First-principles data

Q: What does r2SCAN meta-GGA give for VReO₆ (P1)?
A: The density is 5.31 g/cm³, the energy above competing phases is 21 meV/atom and the cohesive energy is 5.64 eV/atom.

Q: What does r2SCAN meta-GGA give for Li3CuSe2 (Ibam)?
A: The density is 3.61 g/cm³, the energy above competing phases is 38 meV/atom and the cohesive energy is 3.35 eV/atom.

Q: What does r2SCAN meta-GGA give for BaRhO3 (Pm-3m)?
A: The density is 7.36 g/cm³, the energy above competing phases is 101 meV/atom, the cohesive energy is 4.96 eV/atom and the states at Fermi level is 0.68 per eV per atom.

Q: What does r2SCAN+rVV10 give for FeTiO2 (R-3m)?
A: The density is 5.80 g/cm³, the energy above competing phases is 574 meV/atom, the cohesive energy is 5.85 eV/atom and the states at Fermi level is 0.56 per eV per atom.

Q: What does rev-vdW-DF2 give for AcOI (P4/nmm)?
A: The density is 7.38 g/cm³ and the energy above competing phases is -179 meV/atom.

Q: What does r2SCAN meta-GGA give for BaSrAlRuO6 (F-43m)?
A: The density is 6.28 g/cm³ and the cohesive energy is 5.64 eV/atom.

Q: What does r2SCAN+rVV10 give for Rb2ReBr6 (Fm-3m)?
A: The density is 4.91 g/cm³, the energy above competing phases is -122 meV/atom and the cohesive energy is 3.28 eV/atom.

Task: estimate the r2SCAN+rVV10 result for Rb₃Mo₂I₃Br₆ (Cm).
Answer: density 4.50 g/cm³, energy above competing phases 37 meV/atom and cohesive energy 3.16 eV/atom

Experiment gives BaTiO3 (tetragonal, P4mm) a density of 6000 kg/m³.
Task: estimate the r2SCAN meta-GGA result for barium titanate (P6₃/mmc).
Answer: density 5.70 g/cm³ and cohesive energy 6.42 eV/atom

Q: What does r2SCAN meta-GGA give for LaAgAu (Cmcm)?
A: The density is 10.18 g/cm³, the energy above competing phases is 15 meV/atom, the cohesive energy is 4.03 eV/atom and the states at Fermi level is 0.64 per eV per atom.

Q: What does r2SCAN meta-GGA give for Cu₂O(SeO₄) (C2/m)?
A: The density is 4.70 g/cm³, the energy above competing phases is 17 meV/atom and the cohesive energy is 3.76 eV/atom.

Q: What does DFT (PBE) give for LaHoSeS₂ (Pnma)?
A: The density is 4.89 g/cm³ and the energy above competing phases is 39 meV/atom.